InGaZnO₄ (space group R3m) doped with 1.4×10²¹ cm⁻³ Nb on 11.1% of the Ga sites (gallium and zinc occupying different crystal layers, neutral dopant superlattice, r2SCAN cell parameters of the undoped host, site symmetry m (Cs), SOC excluded) was studied in TASK on r2SCAN geometries (remark: not checked against measurements; another form is close in energy, and other methods may prefer it), where its Fermi level above the conduction band edge (undoped host with as many electrons in rigid bands) equals 1.249 eV and its density of states at the Fermi level (undoped host with as many electrons in rigid bands) equals 2.1e+21 per eV per cm³. Within HSE06 on r2SCAN geometries, 3C-SiC (space group F-43m) doped with 1.8×10²¹ cm⁻³ Sb occupying 3.7% of the Si sites (periodic dopants in charge state q = 0, undoped lattice parameters from r2SCAN, w/o SOC) (remark: not checked against measurements) is found to have a Fermi level above the conduction band edge (undoped host with as many electrons in rigid bands) of 0.728 eV and a density of states at the Fermi level (undoped host with as many electrons in rigid bands) of 4.2e+21 per eV per cm³. InGaZnO₄ (space group R3m) doped with 3.1×10²¹ cm⁻³ Ge on 25% of the Zn sites (periodically doped crystal, Ga and Zn segregated by layer, neutral dopants, cell held at the pristine r2SCAN size and shape, no spin-orbit interaction) was studied in HSE06 on r2SCAN geometries (remark: not checked against measurements; the Fermi level is uncertain), where its Fermi level above the conduction band edge equals 2.881 eV. crystalline germanium (Fd-3m) doped to 1.4×10²¹ cm⁻³ with substitutional arsenic (3.12 atomic percent) (periodically repeated neutral dopants, lattice constants fixed at the undoped r2SCAN values, no SOC, L-point conduction band edge) was studied in LAK on r2SCAN geometries (remark: not checked against measurements; the Fermi level is uncertain; the sampled k-points may miss some valleys), where its Fermi level above the conduction band edge equals 0.468 eV. Si3Ge (P-4m2) with Bi on 6.25% of the Ge sites (7.5×10²⁰ cm⁻³) (ordered alloy, periodic array of neutral dopants, at the undoped r2SCAN lattice, no spin-orbit coupling) was studied in r2SCAN (remark: not checked against measurements; the sampled k-points may miss some valleys), where its Fermi level above the conduction band edge equals 0.517 eV. Within r2SCAN, ZnO (P63mc) with Si on 2.78% of the Zn sites (1.2×10²¹ cm⁻³) (periodic array of neutral dopants, at the undoped r2SCAN lattice, no spin-orbit coupling) (remark: not checked against measurements) is found to have a Fermi level above the conduction band edge of 1.660 eV. Within r2SCAN, InGaZnO4 (R3m) with Ti on 6.25% of the Zn sites (7.7×10²⁰ cm⁻³) (crystal with Ga and Zn in separate layers, periodic array of neutral dopants, at the undoped r2SCAN lattice, no spin-orbit coupling) (remark: not checked against measurements) is found to have a Fermi level above the conduction band edge (undoped host with as many electrons in rigid bands) of 1.415 eV and a density of states at the Fermi level (undoped host with as many electrons in rigid bands) of 2.2e+21 per eV per cm³. Within LAK on r2SCAN geometries, InGaZnO₄ (space group R3m) doped with 1.4×10²¹ cm⁻³ W on 11.1% of the Zn sites (gallium and zinc occupying different crystal layers, neutral dopant superlattice, r2SCAN cell parameters of the undoped host, site symmetry m (Cs), SOC excluded) (remark: not checked against measurements) is found to have a Fermi level above the conduction band edge of 1.799 eV. heavily germanium-doped β-Ga₂O₃ (C2/m) with dopants occupying 8.33% of the gallium sites (3.2×10²¹ atoms/cm³) (periodically repeated neutral dopants, site with 4 O neighbors and point symmetry m, r2SCAN lattice constants of the pristine host, no SOC) was studied in HSE06 on r2SCAN geometries (remark: not checked against measurements; another form is close in energy, and other methods may prefer it; the Fermi level is uncertain), where its Fermi level above the conduction band edge equals 1.979 eV. Within TASK on r2SCAN geometries, InGaZnO₄ (space group R3m) doped with 1.4×10²¹ cm⁻³ Si on 11.1% of the Zn sites (periodically doped crystal, Ga and Zn segregated by layer, neutral dopants, cell held at the pristine r2SCAN size and shape, no spin-orbit interaction) (remark: not checked against measurements) is found to have a Fermi level above the conduction band edge of 1.794 eV. β-Ga2O3 (C2/m) with Si on 1.67% of the Ga sites (6.3×10²⁰ cm⁻³) (periodic array of neutral dopants, site beside 4 O, at the undoped r2SCAN lattice, no spin-orbit coupling) was studied in TASK on r2SCAN geometries (remark: not checked against measurements), where its Fermi level above the conduction band edge (undoped host with as many electrons in rigid bands) equals 0.773 eV and its density of states at the Fermi level (undoped host with as many electrons in rigid bands) equals 1.4e+21 per eV per cm³. Within HSE06 on r2SCAN geometries, F-43m GaAs containing 6.9×10²⁰ cm⁻³ of Sn_Ga defects (3.12% of Ga sites) (periodic dopants in charge state q = 0, undoped lattice parameters from r2SCAN, w/o SOC) (remark: not checked against measurements; the sampled k-points may miss some valleys) is found to have a Fermi level above the conduction band edge of 0.699 eV. Si₃Ge:As (P-4m2, 4.17% of Si sites, [As] = 1.5×10²¹ cm⁻³) (ordered alloy, periodic array of neutral dopants, site beside 2 Si and 2 Ge, at the undoped r2SCAN lattice, site symmetry mm2, no spin-orbit coupling) was studied in HSE06 on r2SCAN geometries (remark: not checked against measurements; another form is close in energy, and other methods may prefer it; the sampled k-points may miss some valleys), where its Fermi level above the conduction band edge equals 0.496 eV. InGaZnO₄ (space group R3m) doped with 1.4×10²¹ cm⁻³ Ta on 11.1% of the In sites (periodically doped crystal, Ga and Zn segregated by layer, neutral dopants, cell held at the pristine r2SCAN size and shape, no spin-orbit interaction) was studied in HSE06 on r2SCAN geometries (remark: not checked against measurements), where its Fermi level above the conduction band edge (undoped host with as many electrons in rigid bands) equals 1.896 eV and its density of states at the Fermi level (undoped host with as many electrons in rigid bands) equals 3e+21 per eV per cm³. ZnO:B (P63mc, [B] = 2.6×10²¹ cm⁻³, 6.25% of Zn sites) (periodic neutral impurities, r2SCAN lattice of the undoped host, spin-orbit coupling neglected) was studied in HSE06 on r2SCAN geometries (remark: not checked against measurements), where its Fermi level above the conduction band edge (undoped host with as many electrons in jellium) equals 1.854 eV. Within TASK on r2SCAN geometries, tetragonal SnO₂ (P42/mnm) with 3.12% of the O atoms replaced by Br (1.7×10²¹ cm⁻³) (periodic array of neutral dopants, at the undoped r2SCAN lattice, site symmetry m, no spin-orbit coupling) (remark: not checked against measurements; another form is close in energy, and other methods may prefer it) is found to have a Fermi level above the conduction band edge (undoped host with as many electrons in jellium) of 1.505 eV.